Simulation summary

r²SCAN + Landauer transport gives P substituting for Al at the Σ3 (112)[1-10] symmetric tilt grain boundary in L12 Al3Sc (boundary loaded with 1.22 solute atoms per nm²) (remark: this method missed its lab check on pure metals' clean boundaries; may not be converged) a specific resistance added to the clean boundary's of -0.010 fΩ m², a specific resistance of 1.77 fΩ m², a mean electron reflection probability of 49.8 % and a Landauer conductance per area of 0.2820 ×10¹⁵ S/m².
LAK + Landauer transport predicts that Al at the Σ7 (21-30)[0001] symmetric tilt grain boundary in hcp Ru (substituting for Ru, 1.64 solute atoms per nm²) (remark: the same calculation in r2SCAN missed its lab check on pure metals' clean boundaries; may not be converged) has a specific resistance added to the clean boundary's of 0.133 fΩ m², a specific resistance of 0.712 fΩ m², a mean electron reflection probability of 51.1 % and a Landauer conductance per area of 0.7181 ×10¹⁵ S/m².
r²SCAN + Landauer transport predicts that carbon at the Σ13 (510) symmetric tilt boundary about the [001] axis in fcc copper (interstitial solute, N/A = 1.02 nm⁻²) (remark: this method missed its lab check on pure metals' clean boundaries; may not be converged) has a specific resistance added to the clean boundary's of 0.13 fΩ m², a specific resistance of 0.242 fΩ m², a mean electron reflection probability of 21.5 % and a Landauer conductance per area of 0.8871 ×10¹⁵ S/m².
PBEsol + Landauer transport predicts that Mg substituting for Co at the Σ11 (113)[1-10] symmetric tilt grain boundary in fluorite CoSi2 (1.07 solute atoms per nm²) (remark: the same calculation in r2SCAN missed its lab check on pure metals' clean boundaries; may not be converged) has a specific resistance added to the clean boundary's of -0.020 fΩ m², a specific resistance of 1.85 fΩ m², a mean electron reflection probability of 60.0 % and a Landauer conductance per area of 0.3241 ×10¹⁵ S/m².
PBEsol + Landauer transport predicts that Cu solutes at the symmetric Σ11 (113)[1-10] tilt boundary in fcc Ir (substitutional solute on the Ir site, 2.72 atoms nm⁻²) (remark: the same calculation in r2SCAN missed its lab check on pure metals' clean boundaries; may not be converged) has a specific resistance added to the clean boundary's of 0.14 fΩ m², a specific resistance of 0.419 fΩ m², a mean electron reflection probability of 46.2 % and a Landauer conductance per area of 1.103 ×10¹⁵ S/m².
LDA + Landauer transport gives Mn at the Σ3 symmetric tilt GB (coherent twin, plane (112), axis [1-10]) in bcc Mo (substitutional solute on the Mo site, 2.74 atoms nm⁻²) (remark: the same calculation in r2SCAN missed its lab check on pure metals' clean boundaries; the functionals differ widely on the added resistance; what a magnetic solute adds depends strongly on the functional; the functionals differ on the solute's moment; may not be converged) a specific resistance added to the clean boundary's of 0.054 fΩ m², a specific resistance of 0.692 fΩ m², a mean electron reflection probability of 46.5 % and a Landauer conductance per area of 0.6715 ×10¹⁵ S/m².
LAK + Landauer transport predicts that Cl at the Σ3 (112)[1-10] symmetric tilt grain boundary in fcc Rh (substituting for Rh, 2.83 solute atoms per nm²) (remark: the same calculation in r2SCAN missed its lab check on pure metals' clean boundaries; may not be converged) has a specific resistance added to the clean boundary's of 0.141 fΩ m², a specific resistance of 0.488 fΩ m², a mean electron reflection probability of 53.2 % and a Landauer conductance per area of 1.090 ×10¹⁵ S/m².
r²SCAN + Landauer transport predicts that the B_Si substitutional defect at the (101) twin boundary of MnP-type NiSi (boundary loaded with 1.98 solute atoms per nm²) (remark: this method missed its lab check on pure metals' clean boundaries; a lower structure may exist; may not be converged) has a specific resistance added to the clean boundary's of 0.3 fΩ m², a specific resistance of 1.98 fΩ m², a mean electron reflection probability of 55.3 % and a Landauer conductance per area of 0.2795 ×10¹⁵ S/m².
LAK + Landauer transport predicts that Cl substituting for Al at the Σ9 (221)[1-10] symmetric tilt grain boundary in CsCl-type RuAl (3.75 solute atoms per nm²) (remark: the same calculation in r2SCAN missed its lab check on pure metals' clean boundaries; may not be converged) has a specific resistance added to the clean boundary's of 0.818 fΩ m², a specific resistance of 1.72 fΩ m², a mean electron reflection probability of 70.3 % and a Landauer conductance per area of 0.4092 ×10¹⁵ S/m².
r²SCAN + Landauer transport gives interstitial B at the Σ5 (310)[001] symmetric tilt grain boundary in CsCl-type NiAl (1.29 solute atoms per nm²) (remark: this method missed its lab check on pure metals' clean boundaries) a specific resistance added to the clean boundary's of 0.042 fΩ m², a specific resistance of 0.616 fΩ m², a mean electron reflection probability of 38.1 % and a Landauer conductance per area of 0.6193 ×10¹⁵ S/m².
PBEsol + Landauer transport predicts that the (011) twin boundary in C54 TiSi₂ decorated with O interstitials (3.53 solute atoms nm⁻², cell setting with a shortest and c longest) (remark: the same calculation in r2SCAN missed its lab check on pure metals' clean boundaries) has a specific resistance added to the clean boundary's of 0.863 fΩ m², a specific resistance of 1.64 fΩ m², a mean electron reflection probability of 50.1 % and a Landauer conductance per area of 0.3052 ×10¹⁵ S/m².
r²SCAN + Landauer transport predicts that Ti solutes at the symmetric Σ11 (113)[1-10] tilt boundary in fcc Al (substitutional solute on the Al site, 1.08 atoms nm⁻²) (remark: this method missed its lab check on pure metals' clean boundaries; may not be converged) has a specific resistance added to the clean boundary's of 0.098 fΩ m², a specific resistance of 0.445 fΩ m², a mean electron reflection probability of 38.9 % and a Landauer conductance per area of 0.8759 ×10¹⁵ S/m².
PBEsol + Landauer transport predicts that tungsten substituted on the Al sublattice at the symmetric (101)[010] tilt grain boundary in θ-CuAl₂ (boundary loaded with 4.34 solute atoms per nm²) (remark: the same calculation in r2SCAN missed its lab check on pure metals' clean boundaries; a lower structure of the clean boundary exists; may not be converged) has a specific resistance added to the clean boundary's of 1.06 fΩ m², a specific resistance of 1.70 fΩ m², a mean electron reflection probability of 63.3 % and a Landauer conductance per area of 0.3718 ×10¹⁵ S/m².